Calculated properties

[r2SCAN+rVV10] triclinic NbSb₃N₃₆ (No. 1), no spin: heat of formation = 0.51 eV per atom
[DFT (r2SCAN)] tetragonal AlPt₅Ta (No. 123): heat of formation = -0.82 eV per atom
[DFT (r2SCAN)] cubic InPt₈Ti₇Si₈ (No. 216): heat of formation = -0.94 eV per atom
[DFT (r2SCAN)] tetragonal Nb₉Ba₃O₁₄Br (No. 99): heat of formation = -2.62 eV per atom
[DFT (r2SCAN)] SmAl4C3N (P-3m1): heat of formation = -0.58 eV per atom
[DFT (r2SCAN)] orthorhombic Ru₄CdPb₃O₁₄ (No. 53): heat of formation = -1.22 eV per atom
[DFT (r2SCAN)] tetragonal Pt₈Fe (No. 139): heat of formation = -0.17 eV per atom
[DFT (r2SCAN)] Y4AlN3 (P63/mmc): heat of formation = -1.51 eV per atom
[DFT (PBEsol)] hexagonal AlGaBaO₄ (No. 173): heat of formation = -2.66 eV per atom
[r2SCAN+rVV10] TaOBr3 (P42/mnm): heat of formation = -1.65 eV per atom
[DFT (r2SCAN)] rhombohedral GaNiGe (No. 166): heat of formation = -0.26 eV per atom
[DFT (r2SCAN)] monoclinic Nb₂CaC₃ (No. 12): heat of formation = -0.28 eV per atom
[OFR2] cubic Pt₄Ir₃OsSi₄ (No. 215): heat of formation = -0.56 eV per atom
[DFT (r2SCAN)] monoclinic YLuCs₂Si₂S₈ (No. 5): heat of formation = -1.60 eV per atom
[DFT (r2SCAN)] hexagonal IrCa₂Si₃ (No. 191): heat of formation = -0.68 eV per atom
[DFT (r2SCAN)] KMnW2O8 (P-1): heat of formation = -2.29 eV per atom
[r2SCAN+rVV10] monoclinic Mg₂GeTe₂Se₂ (No. 5): heat of formation = -0.72 eV per atom
[r2SCAN+rVV10] tetragonal GaNaTe₂ (No. 140): heat of formation = -0.71 eV per atom
[DFT (r2SCAN)] hexagonal MoLa₆Sb₂ (No. 189): heat of formation = -0.60 eV per atom
[r2SCAN+D4] Ge16HF31 (P1): heat of formation = -2.11 eV per atom
[DFT (r2SCAN)] tetragonal VLaNaO₄ (No. 129): heat of formation = -2.95 eV per atom
[hybrid DFT (HSE06)] Ba7Cu8AuSi16O48 (P1): heat of formation = -2.48 eV per atom
[DFT (PBEsol)] hexagonal PtLi (No. 187): heat of formation = -0.57 eV per atom
[r2SCAN+rVV10] monoclinic MoHgTl₆P₈O₁₆F₁₆ (No. 12): heat of formation = -2.23 eV per atom